Simulation summary

| Compound | Space group | Case | Method | Calculated band gap E_g [eV] | observed |
|---|---|---|---|---|---|
| Cu2S | #224 | - | GLLB-SC | 3.88 | Cu2S (phase not stated): band gap 1.2 eV |
| SnO2 | P42/nmc | on the lattice of ZrO2 | HSE03 | 2.24 | unstrained SnO2 (phase not stated): band gap 3.6 eV (bulk, approximate) |